Q: What does HSE06@PBE give for Cd3In2O8Si [Cm]?
A: The computed lowest direct bandgap is 1.633 eV.

Task: estimate the rSCAN result for MoReTe4 [P-6m2].
Answer: DOS(E_F) 0.359 states/eV per atom, DOS spin polarization near E_F 82.37 % and highest spin magnetic moment among all atomic sites 0.929 μ_B

Q: What does DFT-LDA give for Mn2Al2PbSn [P4mm] (on the lattice of Mn2Al2PbGe)?
A: The DOS near E_F (about ±0.2 eV) is 0.733 states/eV per atom, the DOS spin polarization near E_F is -64.29 % and the highest spin magnetic moment among all atomic sites is 1.484 μ_B.

Q: What does GGA-PBEsol give for O6Si2Sn [C2] (+1.2% biaxial strain in the (100) plane)?
A: The electron effective mass is 0.57 mₑ.

Q: What does DFT-LDA give for AsB2N [P-6m2]?
A: The E_f is 0.63 eV per atom.

Q: What does SevenNet-l3i5 (machine-learned potential) give for BaCClNO [P21/m]?
A: The G_VRH is 13.61 GPa, the E_VRH is 35.39 GPa, the ν_VRH is 0.300, the longitudinal wave velocity of the polycrystalline aggregate is 3.680 km/s, the S-wave velocity of the polycrystalline material is 1.966 km/s and the Debye temperature from elastic constants is 239.8 K.

Task: estimate the r²SCAN result for B2Al3P4As [R3m] (remark: doubtful).
Answer: ε_s 10.2

Q: What does DFT-LDA give for phi-AgIn2 [I4/mcm] (+1.6% biaxial strain in the (001) plane)?
A: The computed E_g is 0.00 eV.
Experimentally, unstrained AgIn2 (C16, I4/mcm) has a band gap of 0 eV (a metal, no gap).

Task: estimate the GGA-PBE result for C2TaV [P4/mmm].
Answer: softest optical mode frequency at q = 0 (negative if unstable) 197.6 cm^-1

Task: estimate the PBE+D3(BJ) result for AlIn5P6 [Cm].
Answer: computed lowest direct bandgap 0.847 eV

Task: estimate the r²SCAN result for Be5Cd3Hg3S12Zn [P31m] (-4.5% biaxial strain in the (0001) plane).
Answer: lattice strain perpendicular to the (0001) planes 2.568 %

Q: What does PET-OMat-S (machine-learned potential) give for CoCuFe2 [P2/m]?
A: The G_VRH is 41.05 GPa, the E_VRH is 113.0 GPa, the ν_VRH is 0.377, the longitudinal wave velocity of the polycrystalline aggregate is 4.958 km/s, the S-wave velocity of the polycrystalline material is 2.203 km/s and the Debye temperature from elastic constants is 328.0 K.